| Crystal | Space group | Method | Cell volume per atom [Å³/atom] |
|---|---|---|---|
| 1T-HfSe2 | P-3m1 | rVV10 | 25.8 |